ZnO (zinc(II) oxide), complex formed by a Cu substitutional on Zn and a Ga substitutional on Zn, q = 0 by DFT (r2SCAN) => Q_O (Bader, single atom at r = 3.4 Å from the defect centre) -1.24 e, Q_Zn (Bader, single atom at r = 3.5 Å from the defect centre) 1.27 e, Q_O (Bader, single atom at r = 3.5 Å from the defect centre) -1.29 e, Q_Zn (Bader, single atom at r = 4.0 Å from the defect centre) 1.26 e, avg. Bader charge (2 Zn sites, 4.1 Å from defect center) 1.27 e, Q_Zn (Bader, single atom at r = 4.3 Å from the defect centre) 1.27 e
Sn_2 cluster adsorbed on a freestanding MoS2 monolayer with a top-side S vacancy concentration of 1/16, lowest-energy structure found, unreacted with the surface by rev-vdW-DF2 (remark: the same calculation in r2SCAN+rVV10 missed its lab check; the program warned about an electronic state; the flat form isn't level) => cluster binding energy per atom with respect to atoms in vacuum (> 0 if bound) 3.07 eV
amorphous In-Ga-Zn oxide (In:Ga:Zn = 1:4:1), Ga atom (bonded to 4 O; to 5 O without the defect; 3.47 Å from the defect) at interstitial H (charge -1; as a hydroxyl; nearest metals Ga at 2.4 Å, Ga at 2.6 Å, Zn at 2.7 Å, Ga at 2.8 Å and In at 3.0 Å) by HSE06 on r2SCAN geometries (remark: such values missed their lab check; a learned potential made the glass; it may ionize in a larger cell; metals trap two of the electrons, and in HSE06 such forms are almost never as stable as charge +1) => nuclear quadrupole coupling constant C_Q of ⁷¹Ga 23.1 MHz
reaction Ru(acac)3(g) + 15/2 O2(g) → Ru(s) + 6 CO2(g) + 9 CO(g) + 21/2 H2(g), acac: acetylacetonate by r2SCAN+rVV10//rev-vdW-DF2 (remark: this method missed its lab check, putting depositions too far uphill) => reaction energy without zero-point or thermal corrections -14.60 eV, Gibbs free energy of reaction at 200 °C and 1 bar partial pressure of each gas -28.14 eV, Gibbs free energy of reaction at 300 °C and 1 bar partial pressure of each gas -30.45 eV, Gibbs free energy of reaction at 400 °C and 1 bar partial pressure of each gas -32.78 eV
wurtzite cadmium(II) sulfide, Pd interstitial by r2SCAN+rVV10 => QTAIM charge of the Pd atom with the defect in the +2 charge state 0.52 e, QTAIM charge of the Pd atom with the defect in the +1 charge state 0.12 e, QTAIM charge of the Pd atom with the defect in the 0 charge state -0.11 e
α-aluminium oxide [#167], native Al interstitial, N↑ − N↓ equivalent to 1 μB at q = 0 and 0 μB at q = -1, higher-lying local minimum at q = -1 by DFT (r2SCAN) (remark: the carrier changes its orbital on the way; from an extrapolated curve; such barriers missed their lab check, and real ones can be far lower) => Marcus-theory energy barrier to electron capture, initial charge 0 0.20 eV
V (vanadium) [#229], [111] tensile deformation with full transverse and shear relaxation by DFT (r2SCAN) => lateral strain ε_lat normal to the plane containing the load axis and [1-10] at 7.5% longitudinal tensile strain -3.2 %, lateral strain ε_lat normal to the plane containing the load axis and [1-10] at 10% longitudinal tensile strain -4.2 %, lateral strain ε_lat normal to the plane containing the load axis and [1-10] at 12.5% longitudinal tensile strain -4.9 %, lateral strain ε_lat normal to the plane containing the load axis and [1-10] at 15% longitudinal tensile strain -5.5 %, lateral strain ε_lat normal to the plane containing the load axis and [1-10] at 17.5% longitudinal tensile strain -6.0 %, lateral strain ε_lat normal to the plane containing the load axis and [1-10] at 20% longitudinal tensile strain -6.4 %
InGaZnO4 [P2/m], N on O's site next to N on O's site, Ga and Zn ordered in rows, charge +2, spin 1, on the O site with 2 Ga and 2 Zn at a mean 1.99 Å and the O site with 3 In and 1 Zn at a mean 2.12 Å, about C1 symmetry by DD-PBE0 on HSE06 geometries (remark: such values missed their lab check; the ground state is unsure; not corrected for spin contamination) => DSS 20804 MHz, magnitude of the zero-field splitting parameter E (spin-spin contribution only) 305 MHz
AlCl3* → AlCl2* + Cl* on Al-terminated Al3Ti(110) with 10.0 Cl nm⁻² preadsorbed, simulation cell of 1.4 nm² in the surface plane by r2SCAN+rVV10//rev-vdW-DF2 (remark: the same calculation in rev-vdW-DF2 missed its lab check on clean surfaces' barriers; the layer has a lower arrangement that the search missed; the surface itself rearranges; the layer rearranges into a higher form than its reference, and a lower one may exist; may include a further rebuilding of the surface; only an estimate, as no saddle converged; a reactant or product has no intact minimum) => apparent activation energy relative to the gas-phase reactant 2.64 eV, transition-state energy relative to that on the clean surface, both referenced to the gas phase 4.50 eV
Cl-for-Sc substitution at the Al3Sc(111)‖3C-SiC(111) (Si-terminated) coincidence interface, solute on the most compressed Sc site, one per 1.16 nm², 4:13 cell match, 13.9° rotation, SiC strain 4.1% and 4.1% by DFT (r2SCAN) (remark: not checked against measurements; an idealized interface, with no sites tried inside the SiC) => energy of the segregated solute minus that of the solute on a substitutional site in bulk Al3Sc -2.48 eV
bare Ti(0001), surface Ti atom (bonded to 9 Ti, and to O of the adsorbate; level with the adsorbate-free surface's top heavy atom) beside reacted EtOH (split into C2H5O (on Ti) and H (on Ti)), coverage 0.84 per nm² by r2SCAN+rVV10 (remark: other products may be lower) => minimum Ti–Ti bond length 2.76 Å, longest Ti–Ti bond 2.98 Å, interatomic distance of the Ti-O bond (substrate to adsorbate) 1.99 Å
aqueous [RuO2(C2O4)(H2O)], trigonal bipyramidal, triplet, ligand bound by 2 carboxyl O; ligand, in any protonation state: oxalate by ωB97M-V/SMD//B3LYP-D4 with 12 explicit outer waters => net IAO charge on the outer-sphere waters 0.24 e